Calculated properties

The B interstitial in V3SiC2 (space group #194) was studied in r²SCAN, where its binding energy Eb of one inserted B atom equals -1.23 eV, its partial atomic volume of a single added B atom equals 2.8 Å3 and its change in the cell's net magnetic moment due to a single boron interstitial equals 2.32 Bohr magnetons.
Within r²SCANh, Sn8Nb7O28P (space group #8) is found to have an average volume per atom of 14 Å³/atom.